Calculated properties

Ga$_{6}$NiCo$_{5}$ (Cmmm), (010) facet, 6.0 Å thick film / HISS / density of states within about 0.2 eV of the Fermi energy 0.229 states/eV per atom / spin polarisation of the electronic states near the Fermi level -15.27 % / largest on-site spin moment 1.841 Bohr magnetons